cobalt blue (CoAl₂O₄), substitutional Zn on the Co site, site fraction 1/4 by hybrid DFT (HSE06) => calculated electronic gap between occupied and empty levels 4.996 eV, total spin magnetic moment of the cell 3 μB, maximum site-projected spin moment 2.685 μB
Ga₂SrAs₂ (space group P2/m), substitutional Zn on the Ga site (site 3 of 4), with 12.5% zinc by DFT (PBEsol) => calculated electronic gap between occupied and empty levels 0.000 eV